According to r2SCAN+U, BaLa2CoO5 (Immm) has a formation energy per atom of -3.0 eV atom⁻¹. According to r²SCAN, RbLaW₂O₈ (rubidium lanthanum tungsten oxide) (No. 12) has a second-order elastic constant C11 of 139 GPa, a second-order elastic constant C12 of 75.9 GPa, a second-order elastic constant C13 of 55.3 GPa, a second-order elastic constant C22 of 161 GPa, a second-order elastic constant C23 of 58.9 GPa and a second-order elastic constant C33 of 164 GPa.